Q: What does SevenNet-l3i5 (machine-learned potential) give for In₄AuAg₂ (space group C2/m, no. 12) (on the lattice of Pd2AuIn4)?
A: The bulk modulus B0 is 78 GPa.

Task: estimate the r²SCAN result for RbAsF₄ (space group C2, no. 5) (remark: doubtful).
Answer: directional harmonic mean hole mass ⟨1/mh*⟩⁻¹ 7.551 m_0